DFT results

BP (F-43m) with Se on 6.25% of the P sites (2.7×10²¹ cm⁻³), periodic array of neutral dopants, at the undoped r2SCAN lattice, site symmetry -43m by DFT-r2SCAN (remark: not checked against measurements) -> mean nearest-neighbor distance of Se 2.083 Å, displacement of Se from the lattice site 0.00 Å, mean nearest-neighbor distance of the replaced atom in the undoped host 1.964 Å
cubic BN (F-43m) with Se/(Se+N) = 3.12% (2.7×10²¹ cm⁻³), periodic doping, neutral charge state, lattice vectors held at pristine r2SCAN values, -43m symmetry at the dopant by DFT-r2SCAN (remark: not checked against measurements) -> mean nearest-neighbor distance of Se 1.848 Å, displacement of Se from the lattice site 0.00 Å, mean nearest-neighbor distance of the replaced atom in the undoped host 1.563 Å